At the DFT (r2SCAN) level, a Ga atom (bonded to 4 O; 3.84 Å from the defect) at interstitial H (charge -1; as H on metal; nearest metals Zn at 1.7 Å, In at 1.9 Å, Zn at 2.7 Å, In at 2.9 Å and Ga at 3.3 Å) in InGaZnO₄ in the amorphous state (remark: not checked against measurements; a learned potential made the glass; usually not the lowest form at this charge; includes a lasting rearrangement of the glass; without the cell's charged background, about 0.2 eV higher per unit of positive charge; with the core hole its sign may differ) shows a Ga 1s binding energy shift in the initial-state approximation, relative to the Ga mean in the pristine film of -0.29 eV and an initial-state Ga 1s core-level binding energy shift relative to the same atom in the defect-free structure of -0.23 eV.
At the DFT (r2SCAN) level, a Ga atom (bonded to 4 O; 3.89 Å from the defect) at an O vacancy (charge +2; the missing O was bonded to 2 Ga and 1 Zn; nearest metals Ga at 1.9 Å, Ga at 2.0 Å, Zn at 2.2 Å, Zn at 3.1 Å and Ga at 3.2 Å) in amorphous oxide of Ga and Zn in the atomic ratio 1:1 (remark: not checked against measurements; a learned potential made the glass; without the cell's charged background, about 0.2 eV higher per unit of positive charge; with the core hole its sign may differ) shows a Ga 1s binding energy shift in the initial-state approximation, relative to the Ga mean in the pristine film of 0.47 eV and an initial-state Ga 1s core-level binding energy shift relative to the same atom in the defect-free structure of 0.40 eV.
According to DFT (r2SCAN), a Ga atom (neighbours O at 1.90, 1.91, 1.97 and 2.02 Å; H at 1.72 Å; nearest metal Ga at 3.11 Å; 1.72 Å from the defect) at an O vacancy holding one H (charge +1; as H on metal; the missing O was bonded to 1 In and 2 Ga; nearest metals Ga at 2.1 Å, Ga at 2.5 Å, In at 3.1 Å, Ga at 3.2 Å and Ga at 3.6 Å) in amorphous oxide of In and Ga in the atomic ratio 2:1 (remark: not checked against measurements; a learned potential made the glass; without the cell's charged background, about 0.2 eV higher per unit of positive charge; with the core hole its sign may differ) has a Ga 1s binding energy shift in the initial-state approximation, relative to the Ga mean in the pristine film of 0.22 eV and an initial-state Ga 1s core-level binding energy shift relative to the same atom in the defect-free structure of 0.56 eV.
At the DFT (r2SCAN) level, a Ga atom (with a share of the trapped electrons; neighbours O at 1.87, 1.96 and 2.02 Å; nearest metal Ga at 2.63 Å; 1.26 Å from the defect) at an O vacancy (charge 0; the missing O was bonded to 2 Ga; nearest metals Ga at 1.3 Å, Ga at 1.6 Å, Ga at 3.0 Å, Ga at 3.5 Å and Ga at 3.7 Å) in Ga₂O₃ in the amorphous state (remark: not checked against measurements; a learned potential made the glass; includes a lasting rearrangement of the glass; with the core hole its sign may differ) shows a Ga 1s binding energy shift in the initial-state approximation, relative to the Ga mean in the pristine film of 0.53 eV and an initial-state Ga 1s core-level binding energy shift relative to the same atom in the defect-free structure of 0.54 eV.
At the DFT (r2SCAN) level, a Ga atom (bonded to 4 O; 3.67 Å from the defect) at interstitial H (charge +1; as a hydroxyl; nearest metals In at 2.7 Å, In at 2.7 Å, Ga at 2.8 Å, In at 2.8 Å and In at 2.9 Å) in amorphous oxide of In and Ga in the atomic ratio 1:1 (remark: not checked against measurements; a learned potential made the glass; includes a lasting rearrangement of the glass; without the cell's charged background, about 0.2 eV higher per unit of positive charge; with the core hole its sign may differ) shows a Ga 1s binding energy shift in the initial-state approximation, relative to the Ga mean in the pristine film of -0.35 eV and an initial-state Ga 1s core-level binding energy shift relative to the same atom in the defect-free structure of -0.12 eV.
According to DFT (r2SCAN), a Ga atom (bonded to 4 O; 3.89 Å from the defect) (the higher in shift of 2 such) at an O vacancy holding two H (charge 0; as two H on metals; the missing O was bonded to 4 In; nearest metals In at 1.9 Å, In at 2.2 Å, In at 2.4 Å, In at 2.4 Å and Ga at 3.4 Å) in amorphous In-Ga-Zn oxide (In:Ga:Zn = 3:1:2) (remark: not checked against measurements; a learned potential made the glass; with the core hole its sign may differ) has a Ga 1s binding energy shift in the initial-state approximation, relative to the Ga mean in the pristine film of -0.05 eV and an initial-state Ga 1s core-level binding energy shift relative to the same atom in the defect-free structure of -0.04 eV.
At the DFT (r2SCAN) level, a Ga atom (bonded to 4 O; 3.23 Å from the defect) at an O vacancy holding one H (charge +1; as H on metal; the missing O was bonded to 3 Ga; nearest metals Ga at 1.8 Å, Ga at 2.2 Å, Ga at 2.3 Å, Ga at 2.8 Å and Ga at 3.4 Å) in amorphous oxide of In and Ga in the atomic ratio 1:5 (remark: not checked against measurements; a learned potential made the glass; without the cell's charged background, about 0.2 eV higher per unit of positive charge; with the core hole its sign may differ) shows a Ga 1s binding energy shift in the initial-state approximation, relative to the Ga mean in the pristine film of 0.00 eV and an initial-state Ga 1s core-level binding energy shift relative to the same atom in the defect-free structure of 0.14 eV.
According to DFT (r2SCAN), a Ga atom (neighbours O at 1.79, 1.84, 1.92 and 1.95 Å; nearest metal Zn at 2.73 Å; 2.45 Å from the defect) at interstitial H (charge +1; as a hydroxyl; nearest metals Ga at 2.5 Å, Zn at 2.6 Å, Zn at 2.6 Å, Ga at 2.7 Å and In at 2.7 Å) in amorphous In-Ga-Zn oxide (In:Ga:Zn = 1:1:2) (remark: not checked against measurements; a learned potential made the glass; without the cell's charged background, about 0.2 eV higher per unit of positive charge; with the core hole its sign may differ) has a Ga 1s binding energy shift in the initial-state approximation, relative to the Ga mean in the pristine film of 0.09 eV and an initial-state Ga 1s core-level binding energy shift relative to the same atom in the defect-free structure of 0.53 eV.
At the DFT (r2SCAN) level, a Ga atom (bonded to 4 O; 3.41 Å from the defect) at interstitial H (charge -1; as a hydroxyl; nearest metals Zn at 2.4 Å, Ga at 2.5 Å, Zn at 2.6 Å, Ga at 2.7 Å and Zn at 2.7 Å) in a-In–Ga–Zn–O with cation ratio In:Ga:Zn = 1:2:1 (remark: not checked against measurements; a learned potential made the glass; it may ionize in a larger cell; metals trap two of the electrons, and in HSE06 such forms are almost never as stable as charge +1; without the cell's charged background, about 0.2 eV higher per unit of positive charge; with the core hole its sign may differ) shows a Ga 1s binding energy shift in the initial-state approximation, relative to the Ga mean in the pristine film of 0.04 eV and an initial-state Ga 1s core-level binding energy shift relative to the same atom in the defect-free structure of -0.14 eV.
According to DFT (r2SCAN), a Ga atom (bonded to 4 O; 3.82 Å from the defect) at an O vacancy (charge 0; the missing O was bonded to 3 In and 1 Ga; nearest metals In at 1.9 Å, In at 2.2 Å, In at 2.5 Å, Ga at 3.1 Å and Ga at 3.5 Å) in amorphous oxide of In and Ga in the atomic ratio 3:1 (remark: not checked against measurements; a learned potential made the glass; it may ionize in a larger cell; includes a lasting rearrangement of the glass; with the core hole its sign may differ) has a Ga 1s binding energy shift in the initial-state approximation, relative to the Ga mean in the pristine film of -0.56 eV and an initial-state Ga 1s core-level binding energy shift relative to the same atom in the defect-free structure of -0.35 eV.
According to DFT (r2SCAN), a Ga atom (bonded to 4 O; 3.58 Å from the defect) at interstitial H (charge -1; as H on metal; nearest metals In at 1.8 Å, In at 2.0 Å, Zn at 3.0 Å, Zn at 3.0 Å and Zn at 3.2 Å) in a-In–Ga–Zn–O with cation ratio In:Ga:Zn = 1:1:4 (remark: not checked against measurements; a learned potential made the glass; usually not the lowest form at this charge; includes a lasting rearrangement of the glass; without the cell's charged background, about 0.2 eV higher per unit of positive charge; with the core hole its sign may differ) has a Ga 1s binding energy shift in the initial-state approximation, relative to the Ga mean in the pristine film of -0.35 eV and an initial-state Ga 1s core-level binding energy shift relative to the same atom in the defect-free structure of -0.03 eV.
At the DFT (r2SCAN) level, a Ga atom (with a share of the trapped electrons; neighbours O at 1.89, 1.92 and 1.94 Å; nearest metal Zn at 2.38 Å; 3.25 Å from the defect) at interstitial H (charge -1; as a hydroxyl; nearest metals Zn at 2.4 Å, Zn at 2.5 Å, Ga at 2.5 Å, Zn at 2.8 Å and In at 3.1 Å) in a-In–Ga–Zn–O with cation ratio In:Ga:Zn = 1:3:2 (remark: not checked against measurements; a learned potential made the glass; metals trap two of the electrons, and in HSE06 such forms are almost never as stable as charge +1; includes a lasting rearrangement of the glass; without the cell's charged background, about 0.2 eV higher per unit of positive charge; with the core hole its sign may differ) shows a Ga 1s binding energy shift in the initial-state approximation, relative to the Ga mean in the pristine film of -0.34 eV and an initial-state Ga 1s core-level binding energy shift relative to the same atom in the defect-free structure of -0.47 eV.